Task: estimate the r2SCAN+rVV10 result for Mo(NtBu)2(NMe2)2 adsorbed on Ru(0001), with a quarter layer of O in hcp hollows (2×2) (molecular adsorption, coverage 0.57 nm⁻²).
Answer: shortest interfacial Mo-Ru bond, adsorbate Mo to substrate Ru 2.64 angstrom, shortest interfacial C-Ru bond, adsorbate C to substrate Ru 2.49 angstrom, shortest interfacial N-Ru bond, adsorbate N to substrate Ru 2.23 angstrom, shortest interfacial Mo-O bond, adsorbate Mo to substrate O 2.04 angstrom, largest adsorption-induced change in Mo-N bond length 0.301 angstrom and largest adsorption-induced change in C-N bond length 0.080 angstrom

Task: estimate the rev-vdW-DF2 result for MoOCl₄ adsorbate on a clean RuAl(110) substrate (molecular adsorption, coverage 1.00 nm⁻²) (remark: at best metastable, as a reacted form is lower in r2SCAN+rVV10).
Answer: shortest interfacial Mo-Ru bond, adsorbate Mo to substrate Ru 2.77 angstrom